Computed values

The (100) facet of AlScGe in Cmcm (3.9 Å thin film) was studied in r2SCAN, where its theoretical E<sub>g</sub> equals 0.00 eV.
A neutral Ru-on-Al antisite (4-fold site) in RuPtAl4 in R-3m (24-atom cell) was studied in mBEEF, where its DOS near E<sub>F</sub> (about ±0.4 eV) equals 0.503 states/eV per atom.
Within HSE12s, the (100) facet of Al<sub>2</sub>InNP<sub>2</sub> in Imm2 (3.8 Å thin film) is found to have an E<sub>vac</sub> − E<sub>CBM</sub> of 3.14 eV.
A Be<sub>Ni</sub> center in nickel(II) aluminate (NiAl<sub>2</sub>O<sub>4</sub>) in I4<sub>1</sub>/amd (1/4 substitution) was studied in r2SCAN (remark: doubtful: the run may have ended in a false, metastable or unconverged electronic or spin state), where its substitution energy equals -4.84 eV.
Within PBEsol, Zn<sub>2</sub>Co<sub>3</sub>Nb<sub>2</sub> in R-3m is found to have a DOS near E<sub>F</sub> (about ±0.2 eV) of 0.502 states/eV per atom, a spin polarization near E<sub>F</sub> of 19.05 %, an arithmetic mean of the Voigt and Reuss shear moduli of 43.23 GPa, an aggregate Young's modulus Y (VRH) of 119.5 GPa, a second-order elastic constant C<sub>11</sub> of 282.5 GPa and a second-order elastic constant C<sub>12</sub> of 142.0 GPa.
ordered In<sub>0.25</sub>Ga<sub>0.75</sub>P<sub>0.5</sub>Sb<sub>0.5</sub> in P-4m2 was studied in B1WC, where its theoretical E<sub>g</sub> equals 0.73 eV.
Within r2SCAN, the (101) surface of TiBi2 in I4/mcm (4.5 Å film) is found to have a mean NN distance of 2.752 angstrom, a slab thickness d between the centres of the outermost atoms of 3.049 angstrom and a minimum distance between any two atoms of 2.567 angstrom.
Within HISS, Zn<sub>2</sub>CaSrAs<sub>3</sub> in P-1 is found to have a theoretical maximum bandgap in the neighbourhood of the Fermi energy of 1.125 eV and a theoretical E<sub>LUMO</sub> − E<sub>HOMO</sub> of 1.125 eV.
Within PBEsol, the (010) surface of Mn5Fe in Cmmm (10.6 Å film) (remark: doubtful: the cells may be in different spin or electronic states, so their differences needn't come from the stated change) is found to have a surface energy of 3.84 J m⁻².
MoTiSe<sub>3</sub>Te in P3m1 was studied in r2SCAN+rVV10, where its lattice parameter a equals 3.456 angstrom and its length of lattice vector c equals 13.11 angstrom.
Within r2SCAN+SOC, the (110) facet of ordered W<sub>0.5</sub>Mo<sub>0.5</sub>Ge<sub>2</sub> in P4/mmm (9.3 Å thin film) (remark: doubtful: it includes the strain energy of another functional's geometry) is found to have a surface energy of 1.80 J m⁻².
LaSrO<sub>4</sub> in C2/m was studied in PBEsol, where its average distance from La to its 4 nearest neighbors equals 2.329 angstrom.